Formula, Space group, System, Functional, Remark, ⁹¹Zr quadrupole coupling constant CQ [MHz], net spin within the atom's Voronoi cell [electrons]
m-ZrO2, -, "complex of a La-for-Zr substitution and a C-for-O substitution, charge 0, spin 1/2, on the O site with 4 Zr at a mean 2.21 Å, about C1 symmetry, nucleus: Zr with 6 O at 2.02 to 2.39 Å and 1 C at 2.15 Å, 2.15 Å from the atom with the most spin", PBEsol on HSE06 geometries, -, -57.9, 0.014
HfZrO4, Pc, "Mg on Hf's site next to Y on Hf's site, polar orthorhombic phase, Hf and Zr in alternate (001) planes, charge 0, spin 1/2, about C1 symmetry, nucleus: Zr with 7 O at 2.06 to 2.27 Å, 2.1 Å from the atom with the most spin", PBEsol on HSE06 geometries, "a lower, rearranged state exists", -43.1, -0.005
wurtzite AlN, P63mc, "Zr on Al's site next to a vacancy of Al, charge +1, spin 3/2, about Cs symmetry, nucleus: Zr with 5 N at 1.96 to 2.93 Å, part of the defect, 4.45 Å from the atom with the most spin", DD-PBE0 on HSE06 geometries, the ground state is unsure, -29.8, -0.006